Task: estimate the LDA result for Ba2MgTeO6 in Fm-3m (remark: doubtful).
Answer: m$_h$* (harmonic average over directions) 1.140 m_0

Q: What does r2SCAN+D3(BJ) give for trigonal AsI$_4$P$_3$Te$_4$ in No. 156?
A: The m$_h$* (harmonic average over directions) is 0.454 m_0, the frequency of the highest optical mode at Γ in the computed cell is 296.7 cm-1 and the mixing energy relative to TeAsI and TePI in the P3m1 structure is 0.085 meV atom⁻¹.